Simulation summary

At the PET-OMat-S (machine-learned potential) level, Y6PSb5 (space group C2/m) shows a shear modulus (Hill average) of 34.81 GPa, a Young's modulus (Hill average) of 87.60 GPa, a highest zone-centre vibration of the computed cell of 226.4 cm⁻¹, a Poisson's ratio (Hill average) of 0.258, a longitudinal speed of sound in a polycrystal of 4.338 km/s and a transverse speed of sound in a polycrystal of 2.477 km/s. According to PBEsol, RbTlIn2Cl4 (rubidium thallium indium chloride) (space group P2/m) has a shear modulus (Hill average) of 6.91 GPa, a Young's modulus (Hill average) of 18.73 GPa, a highest zone-centre vibration of the computed cell of 150.3 cm⁻¹, a Poisson's ratio (Hill average) of 0.355, a longitudinal speed of sound in a polycrystal of 2.684 km/s and a transverse speed of sound in a polycrystal of 1.272 km/s.